- N at the symmetric (112̄4)[11̄00] tilt GB in Ru (hcp), interstitial occupancy, solute areal density of 3.1×10¹⁴ cm⁻²: r2SCAN meta-GGA min. N-Ru interatomic distance, d_min 1.90 Å, net Bader charge of the N solute atom -1.01 e, change in grain boundary normal expansion with respect to the clean boundary 0.13 Å